At the DFT (r2SCAN) level, a hydrogen–sulfur defect pair (H_i–S_As) in CuAu-I ordered In0.5Ga0.5As [P-4m2, no. 115] (In and Ga in alternate (001) planes (the real alloy is mostly random), charge 0, Cs symmetry, atom: the defect's S, with 1 Ga and 2 In as neighbours) shows a single-atom spring constant k_max along the stiffest direction with all other atoms clamped of 8.30 eV/Å², an on-site force constant along the intermediate principal axis (all other atoms fixed) of 8.06 eV/Å² and an on-site force constant along the softest direction (all other atoms fixed) of 3.65 eV/Å².

At the DFT (r2SCAN) level, a vacancy of Ge next to interstitial H in alpha-quartz GeO2 [P3121] (charge 0, C1 symmetry, atom: the defect's O, with 1 O and 1 Ge as neighbours) shows a single-atom spring constant k_max along the stiffest direction with all other atoms clamped of 27.7 eV/Å², an on-site force constant along the intermediate principal axis (all other atoms fixed) of 17.3 eV/Å² and an on-site force constant along the softest direction (all other atoms fixed) of 1.83 eV/Å².